Calculations on Rb3Sr2NpSe6 (space group C2/m) with r²SCAN+rVV10 shifted to the HSE06 gap yield a refractive index at long wavelengths of 2.30, an electronic permittivity of 5.30, a refractive index at 589 nm of 2.54, a birefringence at long wavelengths of 0.112, a birefringence at 589 nm of 0.189 and an onset of direct absorption at 1 per μm of 1.64 eV.

With r2SCAN, we obtain for TiMnGa (space group P63/mmc) a colour CIELAB (L*) of 78, a colour CIELAB (a*) of 0.00, a colour CIELAB (b*) of 8 and a colour CIELAB (C*) of 8.

Calculations on the thallium cadmium aluminum fluoride TlCdAlF₆ (space group Imma, no. 74) with r2SCAN yield a quadrupole coupling size (Al) of 5.46 MHz and a highest NQR line (Al) of 1.64 MHz.

Calculations on the lead magnesium cobalt fluoride PbMgCo₂F₈ (space group P2/m, no. 10) with r²SCAN+U yield an energy above hull of 80 meV/atom, a density of 5.23 g/cm³ and a formation energy with spin-orbit coupling of -2.677 eV/atom.